{"formula": "iodine atom adsorbed on Ni/Si-terminated NiSi (111) with a prior I coverage of 6.0 per nm²", "case": "slab area 1.16 × 10⁻¹⁴ cm² per cell", "xc": "rev-vdW-DF2", "remark": "this method missed its lab check on clean surfaces; the surface itself rearranges; the layer rearranges into a higher form than its reference, and a lower one may exist", "adsorption energy ΔE_ads (exothermic negative) [eV]": -1.56, "change in adsorption energy relative to the clean surface (positive = weaker binding) [eV]": 1.24}
{"formula": "H2/Al-terminated Al3Ti(110) with an Cl precoverage of 11.4 nm⁻²", "case": "slab area 1.4 × 10⁻¹⁴ cm² per cell", "xc": "optB88-vdW//rev-vdW-DF2", "remark": "the same calculation in rev-vdW-DF2 missed its lab check on clean surfaces; the surface itself rearranges; an adsorbed state may be short-lived; the layer has a lower arrangement that the search missed; may include a further rebuilding of the surface", "adsorption energy ΔE_ads (exothermic negative) [eV]": -0.10, "change in adsorption energy relative to the clean surface (positive = weaker binding) [eV]": -0.03}
{"formula": "Al(Me-amd)(CH3)2 on RuAl(110), mixed Al/Ru termination", "case": "Me-amd: N,N'-dimethylacetamidinate", "xc": "optB88-vdW//rev-vdW-DF2", "remark": "the same calculation in rev-vdW-DF2 missed its lab check; some starts fell apart, so it may be short-lived", "adsorption energy ΔE_ads (exothermic negative) [eV]": -2.05, "E_f (vs. Al(s), CH4(g), NH3(g), H2(g)) [eV]": 2.24}
{"formula": "MoCl5 adsorbed on Ge(100)-(2×1), with one H on each dimer atom", "case": "coverage 0.78 per nm², intact", "xc": "rev-vdW-DF2//r2SCAN+rVV10", "remark": "not checked against measurements; the gap nearly closes, so it's sensitive to the cell and method", "adsorbate binding energy Eb (more negative = stronger binding) [eV]": -0.87}